Computed values

We ran DFT (r2SCAN) on InN [F-43m] and found that its ρ is 6.85 g/cm³, its energy relative to the most stable decomposition products is 13 meV/atom, its crystal binding energy relative to isolated atoms is 3.67 eV/atom and its Fermi-level density of states is 0.00 per eV per atom. Experiment gives it a density of 6.97 g/cm³ (cubic, X-ray). Experiment gives InN (P63mc) a cohesive energy of 3.799 eV per atom.